Calculated properties

With r²SCAN, we obtain for Al5GaN6 (P31m) a unit cell dimension a of 5.401 angstrom, a length of lattice vector c of 5.019 angstrom, a density of 3.781 g cm⁻³ and a mean NN distance of 1.892 angstrom.
Calculations on Ta3V2 (R-3m) with MACE-MPA-0 (machine-learned potential) yield an arithmetic mean of the Voigt and Reuss shear moduli of 42.20 GPa, a VRH-averaged elastic modulus E of 117.4 GPa, an elastic stiffness c11 of 237.4 GPa, an elastic stiffness c12 of 156.6 GPa, an elastic stiffness c13 of 152.5 GPa and an elastic stiffness c33 of 222.2 GPa.
With PET-OMAD-S (machine-learned potential), we obtain for As4In5Sb (I-4m2) an enthalpy of formation of -0.16 eV per atom.
With rVV10, we obtain for titanium dibromide (R3m) (cell parameters taken from TiCl2) (remark: without LO-TO splitting) an ω_max(Γ) of 349 1/cm.
Calculations on Sc2S3 (R-3c) with EV93 yield an ε∞ (isotropic average) of 7.601, a zero-frequency electronic refractive index (directional average) of 2.757 and an optical birefringence (extraordinary minus ordinary) of 0.031.
With OFR2, we obtain for CRhTi2 (P6_3/mmc) an electronic DOS in a window of about ±0.2 eV centered on the Fermi energy of 0.506 states/eV per atom.
Calculations on magnesium silicon nitride (R3m) (cell parameters taken from MgGeN2) with GGA-PBEsol yield a theoretical band gap Eg of 1.04 eV. Measurements on unstrained MgSiN2 (Pna21) find a band gap of 5.6 eV (X-ray emission and absorption).
Calculations on CoGe2IrLa (I-4m2) with GGA-PBEsol yield a mean atomic volume of 17.5 Å3/atom.
With HSE06, we obtain for indium antimonide a theoretical minimum vertical band gap of 0.293 eV. As measured, it has a band gap of 0.17 eV (ZnS type, 298 K).
Calculations on AsBa2Ga2P3Sr (Cm) with SevenNet-0 (machine-learned potential) yield a mean atomic volume of 27.0 Å3/atom.
With BLYP, we obtain for ScHfZr2 (Cmmm) (remark: doubtful: it includes the strain energy of another functional's geometry) an enthalpy of formation of 0.06 eV per atom.
Calculations on BGaInP3 (P3m1) with GGA-PBEsol yield a bulk modulus B0 of 88 GPa.
With HISS, we obtain for Pb3Se4Sn (P4/mmm) a theoretical minimum vertical band gap of 0.290 eV.
With PBEsol+SOC, we obtain for O4SnV (Cmmm) a net magnetic moment μ of 0.17 Bohr magnetons per atom.
Calculations on Al8Sr3Y (P3m1) with PET-OMat-S (machine-learned potential) yield a mean atomic volume of 22.9 Å3/atom.
With r²SCAN, we obtain for AlCaZn (P4/nmm) a mean atomic volume of 22.6 Å3/atom.
With HSE06, we obtain for AlAs3Ga4P2 (R3m) ((0001) plane strained biaxially by -1.5%) (remark: without LO-TO splitting) an ω_max(Γ) of 436 1/cm.
With vdW-DF-cx, we obtain for AuNi5 (Cmmm) an electronic DOS in a window of about ±0.4 eV centered on the Fermi energy of 1.544 states/eV per atom, a spin polarisation of the electronic states near the Fermi level of -58.33 % and a largest on-site spin moment of 0.558 μ_B.
With LDA, we obtain for Pt2Se6Sn (R-3) (remark: doubtful: it includes the strain energy of another functional's geometry) an enthalpy of formation of -0.39 eV per atom.
With GAM, we obtain for Zr2TiRh (P4/mmm) a mean atomic volume of 19.2 Å3/atom.
With r2SCAN+rVV10, we obtain for AlCuGa (F-43m) a mean atomic volume of 15.4 Å3/atom.
Calculations on Mo2N3Ti2 (C2/m) with GGA-PBEsol yield an enthalpy of formation of -1.16 eV per atom.
Calculations on Hf2HgTi (P4/mmm) with r²SCAN yield an average electron speed at the Fermi level of 2.674 10⁵ m/s.
With r²SCAN, we obtain for AuNb2Pt (Cmmm) a ρ(300 K) of 12.8 uOhm cm.
With HSE06, we obtain for Cs2I5Li3 (C2/m) (under an applied pressure of 2 GPa) a theoretical minimum vertical band gap of 5.276 eV.
Calculations on Pd6GeSi2 (P-6) with HSE06 yield an electronic DOS in a window of about ±0.2 eV centered on the Fermi energy of 0.167 states/eV per atom.
With TM, we obtain for Al2Ti3Zn (Cmmm) an electronic DOS in a window of about ±0.2 eV centered on the Fermi energy of 0.928 states/eV per atom.
With AM05, we obtain for Cr5W3 (P4/mmm) a mean atomic volume of 12.9 Å3/atom.
Calculations on Al2SSe3Tl2 (P3m1) ((0001) plane strained biaxially by -1%) with HISS yield a mean atomic volume of 22.4 Å3/atom.
Calculations on AlAsTeZn (R3m) with OFR2 yield a harmonic average of the effective mass of holes over crystal directions of 0.241 m_0.
With GW (G₀W₀@PBEsol), we obtain for Ca3Ga2O6 (I4/mmm) (under an applied pressure of 3 GPa) a theoretical minimum vertical band gap of 4.381 eV.
With rVV10, we obtain for As4BaGe4Sr (P2/m) a bulk modulus B0 of 41 GPa.